According to HSE06@PBE, an isolated sheet of PbSnS2 (Amm2) (number of layers: 3) (remark: doubtful) has an E_vac − E_VBM of 3.29 eV.

At the HSE06@PBE level, the (110) surface plane of fluorite-type SrCl2 (film thickness 12.2 Å) shows an E_vac − E_VBM of 7.12 eV.

At the GGA-PBE level, the (110) surface plane of chalcopyrite LiGaTe2 (film thickness 6.8 Å) shows an E_vac − E_VBM of 5.56 eV.

According to r²SCAN, the (110) surface plane of SnSeS (Imma) (film thickness 10.6 Å) has an E_vac − E_VBM of 6.05 eV.

At the r²SCAN level, S_Te (site 3 of 3) in a sheet of Sb4Se3Te3 (substituted fraction x = 1/6) (remark: doubtful) shows an E_vac − E_VBM of 5.28 eV.

At the HSE level, Cl_Br in a sheet of LiO4Br (substituted fraction x = 1/4) shows an E_vac − E_VBM of 9.56 eV.

At the HSE06@PBE level, the (010) surface plane of In2Ga2AlP5 (Cm) (film thickness 4.0 Å) shows an E_vac − E_VBM of 6.03 eV.

According to HSE, an isolated sheet of WMoO4 has an E_vac − E_VBM of 7.28 eV.

According to GGA-PBEsol, a (10-10) film of CdTe (about 12 Å thick) has an E_vac − E_VBM of 5.38 eV.

According to r2SCANh, the (100) surface plane of BaBiO2Cl (Cmcm) (film thickness 11.6 Å) has an E_vac − E_VBM of 6.70 eV.

At the RPBE+D3 level, the (100) surface plane of In2AlAs3 (I-4m2) (film thickness 8.5 Å) shows an E_vac − E_VBM of 4.96 eV.

At the PBE+D3(BJ) level, an isolated sheet of Zr2N2ClBr (R3m) (number of layers: 2) (remark: doubtful) shows an E_vac − E_VBM of 6.01 eV.

At the GGA-PBEsol level, the (110) surface plane of zinc-blende GaN (film thickness 4.8 Å) shows an E_vac − E_VBM of 5.63 eV. When GaN (P63mc) is measured, the ionisation energy is 7.5 eV (p-type; sum of electron affinity and band gap).

At the WC level, the (0001) surface plane of A-type Y2O3 (film thickness 11.8 Å) shows an E_vac − E_VBM of 6.37 eV.

According to GGA-PBEsol, the (111) surface plane of fluorite CdF2 (film thickness 9.5 Å) has an E_vac − E_VBM of 8.31 eV. Experiment gives CdF2 (Fm-3m) an ionisation energy of 11.7 eV (photoemission threshold, Ar-sputtered and annealed surface, UPS).

At the GGA-PBE level, an isolated sheet of Al2SeS (remark: doubtful) shows an E_vac − E_VBM of 6.26 eV.